Calculations on a surface Cu atom (bonded to 9 Cu, and to O of the adsorbate; 0.1 Å above the adsorbate-free surface's top heavy atom; one of 2 alike) beside intact adsorbed NO2 on adsorbate-free Cu(111) (adsorbed at an areal density of 1.14/nm²) with r2SCAN on r2SCAN+rVV10 geometries yield a Bader charge on Cu in the ground state of 0.19 e and a Bader atomic charge q(Cu) in the core-hole final state, hole charge counted of 0.68 e.